Simulation summary

lithium niobate-type MgTiO3, Cl incorporated on the O sublattice (ClO) / r²SCAN with HSE06 band edges (remark: further charges may be stable) / zero phonon line (hole capture at charge 0) 4.27 eV / relaxation energy (hole capture at charge 0) 0.82 eV / mean phonon energy (hole capture at charge 0) 81 meV / lower bound on the Huang Rhys factor (hole capture at charge 0) 10.2 / classical barrier to nonradiative capture (hole capture at charge 0) 3.63 eV / emission peak if radiative (hole capture at charge 0) 3.45 eV
B-Nb2O5 (space group C2/c), Mo incorporated on the Nb sublattice (MoNb) / HSE / transition level above valence band (+1/0) 3.00 eV / transition level below conduction band (+1/0) 1.10 eV / transition level above valence band (0/-1) 3.57 eV / transition level below conduction band (0/-1) 0.53 eV / transition level above valence band (-1/-2) 3.58 eV / transition level below conduction band (-1/-2) 0.52 eV
NdOCl (space group P4/nmm), Mg on Nd's site / r²SCAN with HSE06 band edges (remark: further charges may be stable; 4f levels left out) / transition level above valence band (+2/0) 0.76 eV / transition level below conduction band (+2/0) 5.31 eV / transition level above valence band (0/-1) 1.02 eV / transition level below conduction band (0/-1) 5.04 eV
rhombohedral Y6SeO12 (space group R-3), H interstitial (H_i) / r²SCAN with HSE06 band edges / emission width at 300 K (hole capture at charge -1) 0.55 eV
monoclinic HfAs8O18 (space group C2/c), N incorporated on the O sublattice (NO), 8f position, fractional coordinates 0.05, 0.46, 0.15, synthesis conditions most favouring the defect / r²SCAN with HSE06 band edges / formation energy with Fermi level in mid gap 3.48 eV
Rh2Al9 (space group P21/c), (010) surface, ending in Al over Al / r²SCAN / work function 4.3 eV
triclinic Li4WO5 (space group P-1), F incorporated on the O sublattice (FO), on the 2i (0.28, 0.01, 0.25) site / r²SCAN with HSE06 band edges (remark: further charges may be stable) / zero phonon line (hole capture at charge 0) 3.92 eV / relaxation energy (hole capture at charge 0) 1.29 eV / mean phonon energy (hole capture at charge 0) 69 meV / lower bound on the Huang Rhys factor (hole capture at charge 0) 18.7 / classical barrier to nonradiative capture (hole capture at charge 0) 1.33 eV / emission peak if radiative (hole capture at charge 0) 2.62 eV
theta-Al2O3 (space group C2/m), complex of N incorporated on the O sublattice and a H interstitial (N_O–H_i) / HSE / binding energy (positive if they attract) (Fermi level at the valence band's top) -1.27 eV / binding energy (positive if they attract) (Fermi level at mid-gap) 2.14 eV / binding energy (positive if they attract) (Fermi level at the conduction band's bottom) -0.78 eV / binding energy (positive if they attract) (between neutral defects) 4.90 eV
sinoite (Si2N2O), complex of a vacancy on the O sublattice and a H interstitial (V_O–H_i) / HSE (remark: v_O–H_i(+3) is lower with its parts further apart) / metastable transition level above valence band (+3/+2) 0.65 eV / metastable transition level below conduction band (+3/+2) 5.96 eV
Zr6RuTe2 (space group P-62m), (0001) surface, ending in Zr3Te2 over Zr3Ru / r²SCAN / work function 3.4 eV
monoclinic Ni3Mo2O8(TeO3) (space group C2/m), (11-1) surface plane, outermost layer O, subsurface NiO, O and NiO2 / r²SCAN+U / outer atoms move out from slab middle (O) 0.04 Å
monoclinic BaZnGaF7 (space group P2_1/c), antisite Ga on the Zn sublattice (GaZn), at the chemical potential limit most favorable to the defect / r²SCAN with HSE06 band edges (remark: further charges may be stable) / formation energy with Fermi level at valence band top (charge +1) -4.86 eV